reaction Ir(acac)(CO)2* + O* → Ir(CO)2* + CH3C(O)2CHC(CH3)O* on Ir(111) precovered with 5.0 O per nm², 1.61 nm² cell, acac: acetylacetonate by harmonic transition-state theory on optB88-vdW//rev-vdW-DF2 (remark: the same calculation in rev-vdW-DF2 missed its lab check on clean surfaces' barriers; the barrier may be too high, as the path starts above the reactants' lowest state; only an estimate, as no saddle converged; may be too fast, as any rise to the separated fragments isn't counted) -> log10 of the forward rate constant in s⁻¹ at 200 °C, per site at unit coverages -6.2, log10 of the forward rate constant in s⁻¹ at 300 °C, per site at unit coverages -2.7, log10 of the forward rate constant in s⁻¹ at 400 °C, per site at unit coverages -0.3
amorphous In-Ga oxide (In:Ga = 1:1), O atom (bonded to 3 In and 1 Ga; 3.25 Å from the defect) at an O vacancy (charge 0; the missing O was bonded to 2 In and 2 Ga; nearest metals Ga at 1.3 Å, In at 1.9 Å, In at 2.2 Å, Ga at 2.6 Å and Ga at 3.6 Å) by HSE06 on r2SCAN geometries (remark: such values missed their lab check; a learned potential made the glass; the sign means little, as η is near 1) -> ¹⁷O quadrupolar coupling constant C_Q 2.58 MHz
amorphous Ga-Zn-O with Ga:Zn = 1:2, O atom (neighbours Ga at 1.87 Å (which has 4 O), Ga at 1.95 Å (4 O), Zn at 2.07 Å (4 O), Zn at 2.16 Å (4 O); 2.89 Å from the defect) at an O vacancy (charge +2; the missing O was bonded to 3 Zn; nearest metals Zn at 2.1 Å, Zn at 2.7 Å, Zn at 2.7 Å, Ga at 3.2 Å and Zn at 3.3 Å) by r²SCAN (remark: such values missed their lab check; a learned potential made the glass; includes a lasting rearrangement of the glass) -> ¹⁷O quadrupolar coupling constant C_Q 2.81 MHz, asymmetry parameter η of the electric field gradient tensor 0.86
HfO2:(Gd,F) in the polar Pca2₁ phase, 12.5% cation-site Gd and 6.25% anion-site F, σ = 0, Hf28Gd4O60F4 SQS (one configuration), monodomain, direction 1 = longest axis, direction 3 = +P defined from the fluorite structure by GGA-PBEsol (remark: not checked against measurements) -> C44 81 GPa, C55 82 GPa, C66 115 GPa